Computed values

Q: What does r²SCAN give for the (110) surface of TaNb3Ru4 [P4/mmm] (8.6 Å film)?
A: The density of states within about 0.2 eV of the Fermi level is 0.932 states/eV per atom.

Task: estimate the r²SCAN+SOC result for tantalum at the titanium position (TaTi) in Ti6Ir7Al16 [Fm-3m, No. 225] (substitution level 1/6).
Answer: density of states within about 0.4 eV of the Fermi level 0.428 states/eV per atom

Task: estimate the HSE06+BSE result for CuSiAsS (11-20) [R3m, No. 160] (3.8 Å thin film).
Answer: binding energy of the lowest direct exciton 0.722 eV and energy of the lowest bright exciton 1.289 eV

Task: estimate the r²SCAN result for Pt6Cu5As (0 0 1) [Immm, No. 71] (5.9 Å thin film) (remark: doubtful).
Answer: density of states within about 0.2 eV of the Fermi level 0.503 states/eV per atom

Task: estimate the PBEsol result for RuFeIrSi (1 1 0) [F-43m, No. 216] (6.2 Å thin film).
Answer: surface energy 2.17 J/m2

Task: estimate the HSE06 result for Ta6Nb (10-11) [R-3, No. 148] (8.2 Å thin film).
Answer: density of states within about 0.2 eV of the Fermi level 0.915 states/eV per atom

Task: estimate the PBEsol result for MoPt (1 0 1) [P4/mmm, No. 123] (4.5 Å thin film).
Answer: surface energy 2.37 J/m2

Q: What does PBEsol give for KMnCl3 (1 0 0) [P4/mbm, No. 127] (3.4 Å thin film) (remark: not the ground state)?
A: The ionization potential is 4.58 eV.

Q: What does MACE-MPA-0 (machine-learned potential) give for Cr4AuGeC2 (11-20) [P-6m2, No. 187] (5.8 Å thin film)?
A: The surface energy is 1.91 J/m2.

Task: estimate the PBEsol result for CuIn2PSe2 [I-4m2].
Answer: bulk modulus 64 GPa

Q: What does PET-OMAD-S (machine-learned potential) give for Bi3AsTe3 [P21/m] (remark: without LO-TO splitting)?
A: The highest zone-center phonon is 140 cm-1.

Task: estimate the HSE06 result for Rh2Pd [P-3m1, No. 164].
Answer: theoretical band gap 0.00 eV

Task: estimate the HSE06 result for neutral antisite sulfur on the phosphorus sublattice (SP) in a sheet of AuPS2 (32-atom simulation cell).
Answer: theoretical widest gap near the Fermi level 1.350 eV, net spin moment of the cell 1 μB and largest spin moment on one atom 0.183 μB

Task: estimate the PBEsol result for La2FeAlO6 (1 0 0) [I4/m, No. 87] (8.1 Å thin film) (remark: not the ground state).
Answer: magnetic moment 0.50 μB/atom

Task: estimate the r²SCAN result for Lu substituting for Sc in Sc2NO [R-3m] (1 in 26).
Answer: substitution energy 0.53 eV

Task: estimate the SevenNet-l3i5 (machine-learned potential) result for Ti2CoCu (1 1 0) [P4mm, No. 99] (4.3 Å thin film).
Answer: surface energy 1.58 J/m2

Q: What does r²SCAN give for LaCu2Au [Cmcm, No. 63]?
A: The bulk modulus is 81 GPa.

Q: What does PBEsol give for Fr2HgF2Cl2 (1 0 0) [I4/mmm, No. 139] (5.0 Å thin film)?
A: The surface energy is 0.16 J/m2.

Task: estimate the HSE06 result for a neutral scandium monovacancy (VSc) (site 2 of 2) in LiSc2TaO6 [R3, No. 146] (70-atom simulation cell).
Answer: theoretical widest gap near the Fermi level 3.307 eV, theoretical gap between filled and empty levels 2.134 eV, net spin moment of the cell 1 μB and largest spin moment on one atom 0.807 μB

Q: What does r²SCAN+SOC give for a neutral palladium monovacancy (VPd) (site 3 of 5) in Pd12CuSn3 [P4/mmm, No. 123] (32-atom simulation cell)?
A: The density of states within about 0.4 eV of the Fermi level is 0.632 states/eV per atom.

Task: estimate the r²SCAN result for scandium at the tantalum position (ScTa) in double perovskite Sr2AlTaO6 (substitution level 1/4) (remark: doubtful).
Answer: net spin moment of the cell 1.998 μB

Q: What does LDA give for ordered CdS0.5Se0.5 (1 0 0) [Pmmn, No. 59] (5.8 Å thin film)?
A: The theoretical band gap is 0.00 eV.

Task: estimate the r²SCAN result for RhCo (1 1 0) [P4/mmm, No. 123] (9.2 Å thin film).
Answer: magnetic moment 1.58 μB/atom

Task: estimate the r²SCAN result for Y3AlN (1 1 0) [Cmcm, No. 63] (6.8 Å thin film).
Answer: surface energy 1.13 J/m2

Task: estimate the PBEsol result for the (010) surface of BaSbAs [P21/m] (10.7 Å film).
Answer: surface energy 0.57 J/m2

Task: estimate the HSE06 result for a neutral oxygen monovacancy (VO) in Sr3InO [Pmma, No. 51] (30-atom simulation cell).
Answer: density of states within about 0.4 eV of the Fermi level 0.495 states/eV per atom

Q: What does r²SCAN give for the (001) surface of Sr3Au4Cu2 [C2/m] (8.4 Å film)?
A: The work function is 3.12 eV.

Q: What does MEAM (force field) give for Pt3Cu2 [R-3m, No. 166]?
A: The bulk modulus is 210 GPa.

Task: estimate the r²SCAN result for IrNi2RuCu2 [C2/m, No. 12] (remark: doubtful: it includes the strain energy of another functional's geometry).
Answer: energy of mixing from IrNi3Cu2 and IrRu3Cu2 in the P-3m1 structure 30.92 meV/atom

Task: estimate the BLYP result for Au2Ag8InSn [P-1, No. 2] (remark: doubtful: it includes the strain energy of another functional's geometry).
Answer: energy of mixing from AuAg4In and AuAg4Sn in the C2/m structure 1.665 meV/atom

Task: estimate the mBEEF result for cadmium at the scandium position (CdSc) (next to 2 In, 2 Mg and 8 Sc) in MgSc6In [P4/mmm, No. 123] (substitution level 1/24).
Answer: density of states within about 0.4 eV of the Fermi level 1.330 states/eV per atom

Q: What does MACE-MPA-0 (machine-learned potential) give for Zr4InGe [P4/mcc]?
A: The shear modulus (Hill average) is 44.28 GPa, the Young's modulus (Hill average) is 114.6 GPa, the elastic constant C11 is 133.6 GPa, the elastic constant C12 is 86.70 GPa, the elastic constant C13 is 60.74 GPa and the elastic constant C33 is 150.5 GPa.